compound; symmetry; theory; result; experiment
tetragonal CuAlSnSe₄; I4̄; r2SCAN+rVV10 shifted to the HSE06 gap; "static index of refraction (electronic only) 2.78; electronic part of the relative permittivity (εel) 7.72; n(589 nm) 3.32; long-wavelength birefringence 0.007; 589 nm birefringence 0.077; optical absorption edge at 1 μm⁻¹ (direct transitions only) 1.67 eV"; -
orthorhombic Na₂AgPS₄; Pmn2₁; r2SCAN shifted to the HSE06 gap; "static index of refraction (electronic only) 2.18; electronic part of the relative permittivity (εel) 4.73; n(589 nm) 2.28; long-wavelength birefringence 0.078; 589 nm birefringence 0.107; Vd 15"; -
orthorhombic LuAlO₃ (LuAP); Imma; r2SCAN shifted to the HSE06 gap; "static index of refraction (electronic only) 1.93; electronic part of the relative permittivity (εel) 3.73; n(589 nm) 1.95; long-wavelength birefringence 0.051; 589 nm birefringence 0.053; Vd 62"; LuAlO3 (Pnma): refractive index 1.94 (298 K, Ce-activated)
monoclinic C₁₆H₁₆I₂O₁₄Zn₂; C2; r2SCAN+rVV10 shifted to the HSE06 gap; "static index of refraction (electronic only) 1.75; electronic part of the relative permittivity (εel) 3.07; n(589 nm) 1.80; long-wavelength birefringence 0.140; 589 nm birefringence 0.157; Vd 21"; -
tetragonal Ba₂CeMoO₆; I4/m; r2SCAN+U shifted to the HSE06 gap; "static index of refraction (electronic only) 2.41; electronic part of the relative permittivity (εel) 5.80; n(589 nm) 1.82; long-wavelength birefringence 0.037; 589 nm birefringence 0.756; optical absorption edge at 1 μm⁻¹ (direct transitions only) 1.48 eV"; -
rhombohedral PaMo₆S₈; R3̄; r2SCAN shifted to the HSE06 gap; "static index of refraction (electronic only) 3.72; electronic part of the relative permittivity (εel) 13.8; n(589 nm) 4.64; long-wavelength birefringence 0.197; 589 nm birefringence 0.425; optical absorption edge at 1 μm⁻¹ (direct transitions only) 1.70 eV"; -
SbOF3; Imma; r2SCAN+rVV10 shifted to the HSE06 gap; "static index of refraction (electronic only) 1.62; electronic part of the relative permittivity (εel) 2.61; n(589 nm) 1.63; long-wavelength birefringence 0.091; 589 nm birefringence 0.093; Vd 50"; -
rhombohedral NaLuS₂ (sodium lutetium sulfide); R3̄m; r2SCAN shifted to the HSE06 gap; "static index of refraction (electronic only) 2.22; electronic part of the relative permittivity (εel) 4.92; n(589 nm) 2.31; long-wavelength birefringence 0.111; 589 nm birefringence 0.136; Vd 18"; -
tetragonal Li₂HgSiO₄; I4̄2m; r2SCAN shifted to the HSE06 gap; "static index of refraction (electronic only) 1.86; electronic part of the relative permittivity (εel) 3.46; n(589 nm) 1.91; long-wavelength birefringence 0.080; 589 nm birefringence 0.091; Vd 23"; -
cubic Rb₂KAlF₆; Fm3̄m; r2SCAN shifted to the HSE06 gap; "static index of refraction (electronic only) 1.41; electronic part of the relative permittivity (εel) 2.00; n(589 nm) 1.42; Vd 120; optical absorption edge at 1 μm⁻¹ (direct transitions only) 9.36 eV; computed excess of the optical onset over the energy gap 0.45 eV"; -
wurtzite aluminum nitride; -; r2SCAN shifted to the HSE06 gap; "static index of refraction (electronic only) 1.99; electronic part of the relative permittivity (εel) 3.97; n(589 nm) 2.03; long-wavelength birefringence 0.037; 589 nm birefringence 0.040; Vd 45"; refractive index 2.15 (at 413.3 nm), electronic permittivity 4.6
trigonal ordered Cs₁.₅Na₀.₅CuCl₃; P3̄m1; r2SCAN+rVV10 shifted to the HSE06 gap; "static index of refraction (electronic only) 1.58; electronic part of the relative permittivity (εel) 2.50; n(589 nm) 1.60; long-wavelength birefringence 0.028; 589 nm birefringence 0.030; Vd 38"; -
monoclinic Ga₂(HPO₃)₃·4H₂O; P2₁; r2SCAN shifted to the HSE06 gap; "static index of refraction (electronic only) 1.55; electronic part of the relative permittivity (εel) 2.41; n(589 nm) 1.56; long-wavelength birefringence 0.013; 589 nm birefringence 0.013; Vd 73"; -
triclinic Sb₂O(SO₄)(TeO₃); P1̄; r2SCAN shifted to the HSE06 gap; "static index of refraction (electronic only) 1.95; electronic part of the relative permittivity (εel) 3.81; n(589 nm) 2.00; long-wavelength birefringence 0.057; 589 nm birefringence 0.066; Vd 27"; -
orthorhombic Rb₂KGaBi₂; Ibam; r2SCAN+rVV10 shifted to the HSE06 gap; "static index of refraction (electronic only) 3.13; electronic part of the relative permittivity (εel) 9.81; n(589 nm) 3.09; long-wavelength birefringence 0.222; 589 nm birefringence 0.936; optical absorption edge at 1 μm⁻¹ (direct transitions only) 0.76 eV"; -
monoclinic Ra₂CdO₂Cl₂; C2/m; r2SCAN+rVV10 shifted to the HSE06 gap; "static index of refraction (electronic only) 1.85; electronic part of the relative permittivity (εel) 3.41; n(589 nm) 1.88; long-wavelength birefringence 0.020; 589 nm birefringence 0.021; Vd 37"; -
orthorhombic LiFeGeO₄; Imma; r2SCAN+U shifted to the HSE06 gap; "static index of refraction (electronic only) 1.94; electronic part of the relative permittivity (εel) 3.76; n(589 nm) 1.99; long-wavelength birefringence 0.047; 589 nm birefringence 0.063; Vd 24"; -
monoclinic OsBr₆Cl₂; P2₁/c; r2SCAN+rVV10 shifted to the HSE06 gap; "static index of refraction (electronic only) 2.65; electronic part of the relative permittivity (εel) 7.03; n(589 nm) 2.73; long-wavelength birefringence 1.298; 589 nm birefringence 1.200; optical absorption edge at 1 μm⁻¹ (direct transitions only) 1.45 eV"; -
monoclinic SrCoPuO₅; C2/c; r2SCAN+U shifted to the HSE06 gap; "static index of refraction (electronic only) 2.22; electronic part of the relative permittivity (εel) 4.91; n(589 nm) 2.51; long-wavelength birefringence 0.059; 589 nm birefringence 0.287; optical absorption edge at 1 μm⁻¹ (direct transitions only) 2.17 eV"; -
rhombohedral Cs₄Na₂ScGaF₁₂; R3̄m; r2SCAN shifted to the HSE06 gap; "static index of refraction (electronic only) 1.49; electronic part of the relative permittivity (εel) 2.22; n(589 nm) 1.50; long-wavelength birefringence 0.002; 589 nm birefringence 0.002; Vd 88"; -
K3Ba2UTe6; C2/m; r2SCAN+rVV10 shifted to the HSE06 gap; "static index of refraction (electronic only) 2.47; electronic part of the relative permittivity (εel) 6.08; n(589 nm) 2.50; long-wavelength birefringence 0.110; 589 nm birefringence 0.227; optical absorption edge at 1 μm⁻¹ (direct transitions only) 1.44 eV"; -
monoclinic C₁₂H₈N₆; P2₁/c; r2SCAN+rVV10 shifted to the HSE06 gap; "static index of refraction (electronic only) 1.91; electronic part of the relative permittivity (εel) 3.65; n(589 nm) 1.99; long-wavelength birefringence 0.519; 589 nm birefringence 0.593; Vd 14"; -
monoclinic CuAuSeS₃; P2₁/m; r2SCAN shifted to the HSE06 gap; "static index of refraction (electronic only) 3.40; electronic part of the relative permittivity (εel) 11.6; n(589 nm) 4.57; long-wavelength birefringence 0.446; 589 nm birefringence 1.416; optical absorption edge at 1 μm⁻¹ (direct transitions only) 1.56 eV"; -
cubic Na₆CoF₈; Fm3̄m; r2SCAN+U shifted to the HSE06 gap; "static index of refraction (electronic only) 1.35; electronic part of the relative permittivity (εel) 1.83; n(589 nm) 1.36; Vd 87; optical absorption edge at 1 μm⁻¹ (direct transitions only) 7.76 eV; computed excess of the optical onset over the energy gap 2.63 eV"; -
tetragonal CoS (cobalt monosulfide); P4/m; r2SCAN shifted to the HSE06 gap; "static index of refraction (electronic only) 2.69; electronic part of the relative permittivity (εel) 7.25; n(589 nm) 3.17; long-wavelength birefringence 0.093; 589 nm birefringence 0.101; optical absorption edge at 1 μm⁻¹ (direct transitions only) 2.55 eV"; -
orthorhombic BaSbO₂At; Cmcm; r2SCAN shifted to the HSE06 gap with spin–orbit coupling; "static index of refraction (electronic only) 2.19; electronic part of the relative permittivity (εel) 4.78; n(589 nm) 2.29; long-wavelength birefringence 0.077; 589 nm birefringence 0.075; Vd 15"; -
rhombohedral AgBiSe₂ (silver bismuth selenide); R3̄m; r2SCAN shifted to the HSE06 gap with spin–orbit coupling; "static index of refraction (electronic only) 3.25; electronic part of the relative permittivity (εel) 10.5; n(589 nm) 4.37; long-wavelength birefringence 0.057; 589 nm birefringence 0.699; optical absorption edge at 1 μm⁻¹ (direct transitions only) 1.70 eV"; -
trigonal CaMg₂Bi₂; P3̄m1; r2SCAN+rVV10 shifted to the HSE06 gap; "static index of refraction (electronic only) 3.35; electronic part of the relative permittivity (εel) 11.2; n(589 nm) 4.23; long-wavelength birefringence 0.091; 589 nm birefringence 0.155; optical absorption edge at 1 μm⁻¹ (direct transitions only) 1.29 eV"; -
tetragonal SrCaTiO₄; I4mm; r2SCAN shifted to the HSE06 gap; "static index of refraction (electronic only) 2.06; electronic part of the relative permittivity (εel) 4.24; n(589 nm) 2.12; long-wavelength birefringence 0.036; 589 nm birefringence 0.038; Vd 24"; -
orthorhombic Li₂Ca₃Cl₈; Cmce; r2SCAN+rVV10 shifted to the HSE06 gap; "static index of refraction (electronic only) 1.64; electronic part of the relative permittivity (εel) 2.70; n(589 nm) 1.66; long-wavelength birefringence 0.013; 589 nm birefringence 0.014; Vd 50"; -
Cs4CePm3S8; R-3m; r2SCAN+rVV10 shifted to the HSE06 gap; "static index of refraction (electronic only) 2.02; electronic part of the relative permittivity (εel) 4.08; n(589 nm) 2.07; long-wavelength birefringence 0.061; 589 nm birefringence 0.070; optical absorption edge at 1 μm⁻¹ (direct transitions only) 4.98 eV"; -
SrSmCuSe2S; Cmcm; r2SCAN shifted to the HSE06 gap; "static index of refraction (electronic only) 2.55; electronic part of the relative permittivity (εel) 6.49; n(589 nm) 2.76; long-wavelength birefringence 0.072; 589 nm birefringence 0.079; optical absorption edge at 1 μm⁻¹ (direct transitions only) 2.54 eV"; -